First-principles data

We ran HISS+SOC on In₂Te (R-3m) (under 8 GPa pressure) and found that its density of states within about 0.2 eV of the Fermi level is 0.299 states/eV per atom.